Calculated properties

transition-state theory with Eckart tunneling on ωB97M-V//ωB97X-D3(BJ) gives the gas-phase reaction GeCl2(OCH3)2 + CH3OH → GeCl(OCH3)3 + HCl (remark: this method missed its lab check on rates) a log10 of the reaction efficiency k/k_coll at 100 °C in the high-pressure limit of -13.2, a log10 of the reaction efficiency k/k_coll at 200 °C in the high-pressure limit of -11.6, a log10 of the reaction efficiency k/k_coll at 300 °C in the high-pressure limit of -10.5 and a log10 of the reaction efficiency k/k_coll at 400 °C in the high-pressure limit of -9.7.
transition-state theory with Eckart tunneling on ωB97M-V//ωB97X-D3(BJ) predicts that the gas-phase reaction Hf(MeCp)2(CH3)2 + cyclo[NHSiH2NHSiH2] → Hf(NHSiH2NHSiH2CH3)(MeCp)2(CH3) (second reactant: a molecular model of a silazane ring of two Si; surface modeled: silicon nitride) (remark: not checked against measurements; a structure keeps a stray imaginary mode) has a log10 of the reaction efficiency k/k_coll at 100 °C in the high-pressure limit of -15.0, a log10 of the reaction efficiency k/k_coll at 200 °C in the high-pressure limit of -13.5, a log10 of the reaction efficiency k/k_coll at 300 °C in the high-pressure limit of -12.6 and a log10 of the reaction efficiency k/k_coll at 400 °C in the high-pressure limit of -11.9.
transition-state theory with Eckart tunneling on ωB97M-V//ωB97X-D3(BJ) predicts that the gas-phase reaction Ta(CH3O)5 + HI → Ta(CH3O)4I + CH3OH (remark: this method missed its lab check on rates; a lower saddle may exist; overstated, as the saddle lies below the reactants) has a log10 of the reaction efficiency k/k_coll at 100 °C in the high-pressure limit of -2.6, a log10 of the reaction efficiency k/k_coll at 200 °C in the high-pressure limit of -3.1, a log10 of the reaction efficiency k/k_coll at 300 °C in the high-pressure limit of -3.4 and a log10 of the reaction efficiency k/k_coll at 400 °C in the high-pressure limit of -3.6.
transition-state theory with Eckart tunneling on ωB97M-V//ωB97X-D3(BJ) predicts that the gas-phase reaction AlH(C2H5)2 + H2 → AlH2(C2H5) + C2H6 (remark: this method missed its lab check on rates) has a log10 of the reaction efficiency k/k_coll at 100 °C in the high-pressure limit of -17.9, a log10 of the reaction efficiency k/k_coll at 200 °C in the high-pressure limit of -15.0, a log10 of the reaction efficiency k/k_coll at 300 °C in the high-pressure limit of -13.1 and a log10 of the reaction efficiency k/k_coll at 400 °C in the high-pressure limit of -11.7.
transition-state theory with Eckart tunneling on ωB97M-V//ωB97X-D3(BJ) gives the metathesis reaction SiBr4 + GeH4 → SiHBr3 + GeH3Br in the gas phase (remark: not checked against measurements) a log10 of the reaction efficiency k/k_coll at 100 °C in the high-pressure limit of -30.9, a log10 of the reaction efficiency k/k_coll at 200 °C in the high-pressure limit of -25.1, a log10 of the reaction efficiency k/k_coll at 300 °C in the high-pressure limit of -21.4 and a log10 of the reaction efficiency k/k_coll at 400 °C in the high-pressure limit of -18.7.
transition-state theory with Eckart tunneling on ωB97M-V//ωB97X-D3(BJ) predicts that the gas-phase reaction PtF6 + CH3CH2OH → Pt(CH3CH2O)F5 + HF (remark: this method missed its lab check on rates; in ωB97M-V at 300 °C it's limited by collisions, so only an upper bound; overstated, as the saddle lies below the reactants; strong spin-orbit coupling is left out) has a log10 of the reaction efficiency k/k_coll at 100 °C in the high-pressure limit of 0.0, a log10 of the reaction efficiency k/k_coll at 200 °C in the high-pressure limit of 0.0, a log10 of the reaction efficiency k/k_coll at 300 °C in the high-pressure limit of 0.0 and a log10 of the reaction efficiency k/k_coll at 400 °C in the high-pressure limit of 0.0.
transition-state theory with Eckart tunneling on ωB97M-V//ωB97X-D3(BJ) predicts that the gas-phase ligand exchange NbH3Cp2 + AlH3 → NbH4Cp + AlH2Cp (remark: not checked against measurements; in ωB97M-V at 300 °C it's limited by the products' separation, so only an upper bound) has a log10 of the reaction efficiency k/k_coll at 100 °C in the high-pressure limit of -27.3, a log10 of the reaction efficiency k/k_coll at 200 °C in the high-pressure limit of -20.7, a log10 of the reaction efficiency k/k_coll at 300 °C in the high-pressure limit of -16.5 and a log10 of the reaction efficiency k/k_coll at 400 °C in the high-pressure limit of -13.5.
transition-state theory with Eckart tunneling on ωB97M-V//ωB97X-D3(BJ) predicts that the gas-phase reaction BCl(NH2)2 + NH3 → B(NH2)3 + HCl (remark: this method missed its lab check on rates) has a log10 of the reaction efficiency k/k_coll at 100 °C in the high-pressure limit of -10.5, a log10 of the reaction efficiency k/k_coll at 200 °C in the high-pressure limit of -9.2, a log10 of the reaction efficiency k/k_coll at 300 °C in the high-pressure limit of -8.3 and a log10 of the reaction efficiency k/k_coll at 400 °C in the high-pressure limit of -7.7.